LAK on r2SCAN geometries predicts that the 24 Zn atoms in amorphous InGaZnO4 (a-InGaZnO4) (undefected host, quenched structure no. 3) (remark: such values missed their lab check; a learned potential made the glass) has a mean size of the quadrupole coupling C_Q of ⁶⁷Zn (over all) of 22.4 MHz, a mean size of the quadrupole coupling C_Q of ⁶⁷Zn (over the 14 bonded to 4 O) of 20.0 MHz and a mean size of the quadrupole coupling C_Q of ⁶⁷Zn (over the 9 bonded to 5 O) of 22.6 MHz.